DFT results

NbW$_{4}$ in No. 12, (110) surface, 8.5 Å film / PBEsol / N(E) within ~0.2 eV of E$_{F}$ 0.803 states/eV per atom
Ag7Al in P-1, neutral B interstitial, 24-atom cell / r²SCAN+D3(BJ) / N(E) within ~0.4 eV of E$_{F}$ 0.243 states/eV per atom
AlCoLa$_{2}$O$_{6}$ in No. 148 / PBEsol / bulk modulus B$_{0}$ 198 GPa
HfZrPtTe6 in P3m1, neutral Te vacancy (site 2 of 6), 36-atom cell / rVV10 (remark: doubtful: the average over energy may be far from the value at the Fermi level itself, and can even change the other way) / N(E) within ~0.4 eV of E$_{F}$ 0.402 states/eV per atom
CoMn$_{3}$, film, in (0001) orientation,, about 8 Å thick / HSE06 / vacuum work function 4.85 eV
Tl3AgH4 in Imm2 / r²SCAN / volume per atom 17.8 A^3/atom
Ti2Ag3AuGa2 in P4mm / PBEsol / heat of formation -0.09 eV/atom
Hf7TiZn2Ge2C4 in Aem2, far pair / HSE06 (remark: doubtful: it includes the strain energy of another functional's geometry) / binding energy E$_{b}$ of the defect pair (negative for attraction) -0.008 eV
Al$_{2}$CoNi$_{2}$Ti in No. 65 / PBEsol / heat of formation -0.59 eV/atom
Cd$_{4}$Hg$_{4}$S$_{7}$Te in No. 1 / PBEsol / heat of formation -0.36 eV/atom
μ-phase Ni$_{7}$Ta$_{6}$ / EAM (force field) / bulk modulus B$_{0}$ 163 GPa
Al$_{3}$PtTa$_{2}$ in No. 194, (10$\bar{1}$0) surface, 13.4 Å film / r²SCAN / N(E) within ~0.2 eV of E$_{F}$ 0.452 states/eV per atom